* Ba<sub>2</sub>Cu<sub>3</sub>O<sub>4</sub>I<sub>2</sub> in I4/mmm: DFT-r2SCAN N(E<sub>F</sub>) with SOC 0.14 per eV per atom